Task: estimate the PBEsol result for Ta2TiSi6 (space group C222) (-2% uniaxial strain along [010]).
Answer: lattice parameter a 4.743 angstrom, unit-cell parameter b 8.055 angstrom, lattice parameter c 6.571 angstrom, density 7.650 g/cm^3, avg. NN distance r_NN 2.554 angstrom and shortest Ta–neighbor distance in the first coordination shell 2.597 angstrom

Task: estimate the PBE result for Cu2NiTi3S8 (space group R-3m) (+0.8% biaxial strain in the (0001) plane).
Answer: lattice parameter a 7.048 angstrom, lattice parameter c 17.39 angstrom, density 3.902 g/cm^3, avg. NN distance r_NN 2.319 angstrom, shortest Ti–neighbor distance in the first coordination shell 2.440 angstrom and longest center-to-vertex distance in the Ti coordination polyhedron 2.458 angstrom

Task: estimate the PBEsol result for InAlO3 (space group P6_3/mmc).
Answer: lattice parameter a 3.254 angstrom, lattice parameter c 11.90 angstrom, density 5.777 g/cm^3 and avg. NN distance r_NN 1.940 angstrom

Q: What does PBEsol give for NbO2 (space group I41/a) (+0.75% biaxial strain in the (001) plane)?
A: The lattice parameter a is 9.673 angstrom, the lattice parameter c is 5.952 angstrom, the density is 5.959 g/cm^3, the avg. NN distance r_NN is 1.954 angstrom, the shortest Nb–neighbor distance in the first coordination shell is 1.933 angstrom and the longest center-to-vertex distance in the Nb coordination polyhedron is 2.165 angstrom.
When unstrained NbO2 (tetragonal, I41/a) is measured, the density is 5.9 g/cm³ (theoretical density).